Simulation summary

Compound & Space group & Method & Result \\
\hline
Nb3PdCu & I4mm & r²SCAN & Im ε$_{inter}$ at ħω = 3 eV 22; Im ε$_{inter}$ at ħω = 5 eV 12 \\
cubic Ba$_2$YTiO$_6$ & Fm$\bar{3}$m, cubic & r²SCAN & Im ε$_{inter}$ at ħω = 0.5 eV 2.7; Im ε$_{inter}$ at ħω = 0.75 eV 0.98; Im ε$_{inter}$ at ħω = 1 eV 0.32; Im ε$_{inter}$ at ħω = 1.25 eV 0.18; Im ε$_{inter}$ at ħω = 1.5 eV 0.22; Im ε$_{inter}$ at ħω = 2 eV 0.66 \\
hexagonal Ba$_5$In$_5$Si & P$\bar{6}$m2, hexagonal & r²SCAN & Im ε$_{inter}$ at ħω = 3 eV 12; Im ε$_{inter}$ at ħω = 5 eV 4.4 \\
rhombohedral Ti$_2$GaC & R3m, rhombohedral & r²SCAN & Im ε$_{inter}$ at ħω = 0.5 eV 51; Im ε$_{inter}$ at ħω = 0.75 eV 37; Im ε$_{inter}$ at ħω = 1 eV 26; Im ε$_{inter}$ at ħω = 1.25 eV 23; Im ε$_{inter}$ at ħω = 1.5 eV 17; Im ε$_{inter}$ at ħω = 2 eV 17 \\
tetragonal Ba$_2$Pd$_3$ZnSn$_4$ & P$\bar{4}$m2, tetragonal & r²SCAN & Im ε$_{inter}$ at ħω = 0.5 eV 54; Im ε$_{inter}$ at ħω = 0.75 eV 37; Im ε$_{inter}$ at ħω = 1 eV 28; Im ε$_{inter}$ at ħω = 1.25 eV 22; Im ε$_{inter}$ at ħω = 1.5 eV 17; Im ε$_{inter}$ at ħω = 2 eV 13 \\
BaAu4 & I4/mmm & r²SCAN & Im ε$_{inter}$ at ħω = 3 eV 11; Im ε$_{inter}$ at ħω = 5 eV 5.4 \\
tetragonal YMg$_2$Zn$_2$ & I4/mmm, tetragonal & r²SCAN & Im ε$_{inter}$ at ħω = 3 eV 10; Im ε$_{inter}$ at ħω = 5 eV 4.2 \\
monoclinic Cs$_2$Pb$_2$PaS$_6$ & C2/m, monoclinic & r2SCAN+rVV10 & Im ε$_{inter}$ at ħω = 0.5 eV 3.9; Im ε$_{inter}$ at ħω = 0.75 eV 0.83; Im ε$_{inter}$ at ħω = 1 eV 1.9; Im ε$_{inter}$ at ħω = 1.25 eV 1.4; Im ε$_{inter}$ at ħω = 1.5 eV 1.0; Im ε$_{inter}$ at ħω = 2 eV 0.40 \\